According to r2SCAN meta-GGA, orthorhombic Ca₂Cu₂In (#65) has a g(EF) of 0.56 per eV per atom.
According to r2SCAN meta-GGA, YPt5Sn2 (Immm) has an elastic stiffness constant C44 of 44.2 GPa, an elastic stiffness constant C55 of 39.9 GPa and an elastic stiffness constant C66 of 64.9 GPa.
At the r2SCAN+rVV10 level, hexagonal CaHfSe₃ (#194) shows a g(EF) of 0.047 per eV per atom.
According to r2SCAN+rVV10, monoclinic Zn(NH₃)₂Se₄ (#4) has a formation energy from the elements of -0.38 eV/atom.
According to r2SCAN meta-GGA, tetragonal LaCu₄As₃ (#123) has a formation energy from the elements of -0.46 eV/atom.
According to r2SCAN+rVV10, rhombohedral Pb₂DyUS₆ (#146) (remark: 4f levels left out) has a distance to the convex hull of 48 meV atom⁻¹, a ρ_calc of 6.31 g/cc, a net magnetisation without the 4f contribution of 0.00 μB per formula unit and a formation energy per atom including spin-orbit coupling of -1.330 eV/atom.
According to r2SCAN meta-GGA, rhombohedral Ba₄PoO₆ (#167) has a cell volume per atom of 19.3 Å3/atom.
At the r2SCAN+rVV10 level, TmBi (Fm-3m) shows an elastic stiffness constant C11 of 155 GPa, an elastic stiffness constant C12 of 17.8 GPa and an elastic stiffness constant C44 of 28.2 GPa.
At the r2SCAN+rVV10 level, monoclinic Ba₃Sc₂Bi₄ (#12) shows an absorption cross section per unit volume of a small sphere in water from 400 to 700 nm of 11 μm²/μm³ and an absorption cross section per unit volume of a small sphere in water from 700 to 1350 nm of 3.2 μm²/μm³.
According to r2SCAN meta-GGA, monoclinic NaNd₂OsO₆ (#14) has a Pugh ratio (K/G) of 2.10, a longitudinal sound velocity of 5.19 km/s, a vt of 2.80 km/s, an average sound speed v_avg of 3.13 km/s, a θD of 396 K and a minimum lattice thermal conductivity κ_min of 1.1 W/m-K.
According to r2SCAN meta-GGA, orthorhombic TbMnB₄ (#55) has a compression modulus of 191 GPa.
According to r2SCAN+rVV10, orthorhombic Ca₂GeS₄ (#70) has an electron band mass of 0.63 m0.
At the r2SCAN+rVV10 level, C16H16CoN2O4 (P-1) shows an average Bader volume per N atom of 13.0 Å³, an average Bader volume per H atom of 6.2 Å³, an average Bader volume per Co atom of 9.8 Å³, an average Bader volume per C atom of 9.2 Å³ and an average Bader volume per O atom of 15.6 Å³.
At the r2SCAN meta-GGA level, Li7CuSi2 (Pnma) shows a n(Cu 3d) per atom summed over filled states of 9.8, a copper 3d band centre (filled states only, Fermi level at zero) of -3.22 eV, a n(Si 3p) per atom summed over filled states of 4.2 and a silicon 3p band centre (filled states only, Fermi level at zero) of -1.91 eV.
At the r2SCAN meta-GGA level, Zr2V2SnSi (P4mm) shows an electronic density of states N(EF) with SO coupling of 0.45 per eV per atom.
According to r2SCAN meta-GGA, RhIr (P4/mmm) has an optical dielectric constant (real part, 633 nm) of -32 and an ε″(633 nm) of 40.
According to r2SCAN meta-GGA, triclinic MgAu₃Ge (#2) has a formation energy from the elements of -0.20 eV/atom.
According to r2SCAN meta-GGA, ScMg5Rh6 (Cmmm) has a g(EF) of 0.42 per eV per atom.
At the r2SCAN meta-GGA level, orthorhombic Ca₂Pd₈As (#38) shows a computed band gap of 0.00 eV.
At the r2SCAN meta-GGA level, monoclinic FeAsP (#10) shows a VB1–VB2 splitting of 0.12 eV.
At the r2SCAN meta-GGA level, Ni5Pt3 (P4/mmm) shows an absorptive part ε2 of the interband dielectric function averaged from 800 to 2500 nm of 42.
According to r2SCAN+rVV10, monoclinic Tl₂PbUSe₄ (#10) has a site-resolved magnetic moment (U) of 2.01 μB.
According to r2SCAN meta-GGA, tetragonal ScGe₂TaO₈ (#119) has a distance to the convex hull of 76 meV atom⁻¹, an energy of cohesion of 6.11 eV/atom, a ρ_calc of 6.18 g/cc and a formation energy per atom including spin-orbit coupling of -2.571 eV/atom.
At the r2SCAN meta-GGA level, tetragonal YRhB₄ (#139) shows an average Bader volume per Y atom of 13.5 Å³, an average Bader volume per Rh atom of 16.1 Å³ and an average Bader volume per B atom of 8.9 Å³.